Simulation summary

Q: What does MS-PBEl give for tetragonal CrPtRh6 (P4/mmm, #123)?
A: The V/N is 13.7 Å³/atom.

Q: What does r²SCAN give for cubic Co8Mn4Pb3Sn (Pm-3m, #221) (+1.6% uniaxial strain along [001], other dimensions held)?
A: The calculated Eg is 0.00 eV.

Q: What does PBEsol+D3(BJ) give for trigonal AlInPSb (P3m1, #156)?
A: The V/N is 26.0 Å³/atom.

Q: What does r²SCAN+D3(BJ) give for α-KrF2 (I4/mmm) (at 2 GPa)?
A: The V/N is 16.4 Å³/atom.

Task: estimate the r²SCAN result for Mg4Pt3In (P4/mmm).
Answer: cell length a 4.218 angstrom, lattice parameter c 7.569 angstrom, ρ 9.832 g/cc and mean nearest-neighbour distance 2.777 angstrom

Task: estimate the GGA-PBEsol result for orthorhombic In3O2Sr7 (Cmmm, #65) (-1% uniaxial strain along [100]).
Answer: calculated Eg 0.00 eV

Task: estimate the r²SCAN result for tetragonal CoIr2Zr (P4/mmm, #123) (-1.2% biaxial strain in the (100) plane).
Answer: V/N 14.4 Å³/atom

Task: estimate the GGA-PBEsol result for monoclinic Co2N3Ta (C2/m, #12).
Answer: lowest zone-center optical phonon frequency (negative if imaginary) -71.09 cm⁻¹

Task: estimate the HSE06 result for orthorhombic AlGaIn2Sc8 (Imm2, #44) (+1.5% biaxial strain in the (100) plane).
Answer: calculated Eg 0.00 eV

Task: estimate the HSE06 result for monoclinic Co2CuIn4 (C2/m, #12) (remark: doubtful: it includes the strain energy of another functional's geometry).
Answer: formation energy from the elements 0.08 eV/atom

Task: estimate the MACE-MPA-0 (machine-learned potential) result for Pd4Mn5 (Immm) (remark: not the ground state).
Answer: V/N 15.0 Å³/atom

Task: estimate the r²SCAN result for rhombohedral Ag3Ni2Ti3 (R-3m, #166).
Answer: ρ 7.990 g/cc, mean nearest-neighbour distance 2.772 angstrom, cell length a 5.545 angstrom, lattice parameter c 13.69 angstrom and average distance from the Ni site to its 12 nearest neighbors 2.780 angstrom

Task: estimate the r²SCAN result for ScNi2 (Fd-3m) (at 5 GPa).
Answer: lowest zone-center optical phonon frequency (negative if imaginary) 122.4 cm⁻¹

Task: estimate the GGA-PBEsol result for tetragonal BeCdO4Si (I-4, #82).
Answer: V/N 11.3 Å³/atom

Q: What does HSE06 give for trigonal Al5InNSb5 (P3m1, #156) (remark: doubtful: it includes the strain energy of another functional's geometry)?
A: The formation energy from the elements is -0.09 eV/atom.

Q: What does GGA-PBEsol give for Ag4Cu2Sn2SOTe6 (Cm)?
A: The V/N is 26.1 Å³/atom.